Formula  Space group  Functional  Density of states within about 0.2 eV of the Fermi level [states/eV per atom]
OsSc$_{2}$Mg$_{3}$  P4/mmm  HSE06  0.323